Calculated properties

Formula  Space group  Case  Functional  Remark  Formation energy [eV]
RuNi  R-3m  neutral Vac_Ni defect, 32-atom cell, Ni-rich growth conditions  SevenNet-0 (machine-learned potential)  -  1.4
Ge3Si  C2/m  neutral Vac_Si defect, in-plane biaxial strain of +0.8%, (100) orientation (pseudocubic {111}), 32-atom simulation cell, Si-rich growth conditions  PBEsol  -  2.6
HfPtSi  Pnma  neutral Pt_Si defect, 24-site supercell, all Δμ = 0 relative to the elemental phases  PBEsol  -  1.5
Si4Ge3Sn  P3m1  neutral Vac_Ge defect (site 2 of 3), 32-site supercell, all Δμ = 0 relative to the elemental phases  PET-OMat-S (machine-learned potential)  -  2.6
HfTiB2  P2_1/m  neutral B_i defect, 32-site supercell, all Δμ = 0 relative to the elemental phases  SevenNet-l3i5 (machine-learned potential)  -  0.6
CuZnO2  P3m1  neutral Vac_O defect (next to 1 Cu and 3 Zn), 36-site supercell, all Δμ = 0 relative to the elemental phases  LDA  doubtful: it includes the strain energy of another functional's geometry  3.3
Ti2SiGe  P2/m  neutral Vac_Ti defect, 24-site supercell, all Δμ = 0 relative to the elemental phases  SevenNet-l3i5 (machine-learned potential)  -  0.9
silver monohydride  P3m1  neutral Vac_H defect, 36-atom cell, H-rich growth conditions  PW91  doubtful: it includes the strain energy of another functional's geometry  0.0
HfSnS2Se2  P3m1  neutral Vac_S defect (next to 3 Hf), 24-site supercell, all Δμ = 0 relative to the elemental phases  PBE+D3(BJ)  -  4.3
PtCu3Al8  C222  neutral Vac_Cu defect (site 2 of 3), 36-site supercell, all Δμ = 0 relative to the elemental phases  RPBE  doubtful: it includes the strain energy of another functional's geometry  0.8
ZrMoN2  P-6m2  neutral H_i defect, 32-site supercell, all Δμ = 0 relative to the elemental phases  PBEsol  -  0.5
Ti4Si3Ge  P2/m  neutral Vac_Ti defect (site 2 of 2), 32-site supercell, all Δμ = 0 relative to the elemental phases  LDA  doubtful: it includes the strain energy of another functional's geometry  2.1
ReO3-type tungstic oxide  -  neutral Vac_W defect, 32-atom cell, W-rich growth conditions  r2SCAN  doubtful: it includes the strain energy of another functional's geometry  19.3
GeSiCSn  P3m1  neutral Vac_Si defect (next to 1 C), 32-site supercell, all Δμ = 0 relative to the elemental phases  r2SCAN+D3(BJ)  doubtful: it includes the strain energy of another functional's geometry  3.0
Hf3Zr2N5  R-3m  neutral Zr vacancy, 30-atom cell, from the pure elements  PET-OMat-S (machine-learned potential)  -  2.5
TiMoS2Se2  P3m1  neutral F_i defect, 24-site supercell, all Δμ = 0 relative to the elemental phases  PET-MAD-S 1.6 (machine-learned potential)  doubtful: it includes the strain energy of another functional's geometry  -2.4
ScInN2  Pmm2  neutral Sc_In defect (site 1 of 3), 24-site supercell, all Δμ = 0 relative to the elemental phases  r2SCAN  -  -4.7
PbSiC2  P-4m2  neutral Pb_Si defect, 32-site supercell, all Δμ = 0 relative to the elemental phases  MACE-MPA-0 (machine-learned potential)  -  3.7
KFeSe2  C2  neutral Vac_Fe defect, 32-site supercell, all Δμ = 0 relative to the elemental phases  SevenNet-l3i5 (machine-learned potential)  -  1.3
Na4BaS2Br2  P4/mmm  neutral H_i defect, 36-site supercell, all Δμ = 0 relative to the elemental phases  PBEsol  -  1.5
vanadium(IV) sulfide  -  neutral Va_V defect in a sheet, 36-atom cell, V-rich growth conditions  SevenNet-l3i5 (machine-learned potential)  -  4.8
InGa3Se4  P3m1  neutral Se vacancy (site 4 of 4), 32-atom cell, from the pure elements  r2SCAN  doubtful: it includes the strain energy of another functional's geometry  3.3
Ga3PAsSb  P3m1  neutral P_As defect, 24-site supercell, all Δμ = 0 relative to the elemental phases  PBE+D3(BJ)  doubtful: it includes the strain energy of another functional's geometry  -0.1
MoVS2Te2  P3m1  neutral Va_Te defect (next to 3 Mo), 24-site supercell, all Δμ = 0 relative to the elemental phases  SevenNet-0 (machine-learned potential)  doubtful: it includes the strain energy of another functional's geometry  1.5
ZnGa6SiN8  P-42m  neutral N vacancy (next to 3 Ga and 1 Si), 32-atom cell, from the pure elements  PBE+D3  doubtful: it includes the strain energy of another functional's geometry  4.5
In2AlAs3  P3m1  neutral As vacancy (site 1 of 6), 48-atom cell, from the pure elements  r2SCAN  doubtful: it includes the strain energy of another functional's geometry  3.9
NaAgSe  P4/nmm  neutral Ag-on-Na antisite, 24-atom cell, from the pure elements  LAK  doubtful: it includes the strain energy of another functional's geometry  1.5
TaMoSe4  P-6m2  neutral Se vacancy (next to 3 Ta), 24-atom cell, from the pure elements  PET-OMat-S (machine-learned potential)  doubtful: it includes the strain energy of another functional's geometry  2.6
YAu4Ag  F-43m  neutral Y_Au defect, 24-site supercell, all Δμ = 0 relative to the elemental phases  LAK  doubtful: it includes the strain energy of another functional's geometry  -0.2
baddeleyite-type hafnium dioxide  -  neutral O_i defect, 24-atom cell, Hf-rich growth conditions  r2SCAN  -  7.4
GaAl5P6  Pm  neutral Al_i defect, 24-site supercell, all Δμ = 0 relative to the elemental phases  r2SCAN  doubtful: it includes the strain energy of another functional's geometry  4.0
Mo4S5Se3  P3m1  neutral Se_Mo defect (site 4 of 4), 36-site supercell, all Δμ = 0 relative to the elemental phases  SevenNet-0 (machine-learned potential)  doubtful: it includes the strain energy of another functional's geometry  4.9